Calculated properties

| Crystal | Symmetry | Method | Spin splitting between the valence band edges [eV] | Conduction band edge splitting ΔE_c between spin channels [eV] |
|---|---|---|---|---|
| SrCe3Ti4O12 | Pm | r2SCAN+U | 3.48 | 0.61 |